MnFeNi4Ga2 (P4/mmm) (+3% axial strain in the [001] direction) was studied in HISS (remark: doubtful: it relaxed to a cell whose proportions differ from the given one's by over 8%), where its mean atomic volume equals 12 Å³ per atom. ordered NaIn0.5Ga0.5Te2 (Amm2) was studied in hybrid DFT (HSE06), where its computed direct band gap equals 1.211 eV. Within DFT (r2SCAN), Nb4Li3 (P6/mmm) is found to have a mean atomic volume of 17 Å³ per atom. Y2SO6 (I-42m) was studied in rMS-RPBEl, where its mean atomic volume equals 13 Å³ per atom. Within AK13, C6H6N2O2Te (P-1) (biaxial ε∥ = +2%, (001) plane) is found to have a hole eff. mass (directional harmonic avg.) of 3.442 m_0. FeCoPd6 (P4/mmm) (biaxial ε∥ = -2.25%, (001) plane) was studied in rVV10, where its total energy per atom referenced to zero strain equals 8.812 meV per atom and its mean biaxial stress (tension positive) equals -4.303 GPa. Within DFT (r2SCAN), CoNiAs (F-43m) is found to have a mean atomic volume of 13 Å³ per atom. ScRuC2 (P4/nmm) was studied in hybrid DFT (HSE06), where its incompressibility equals 217 GPa.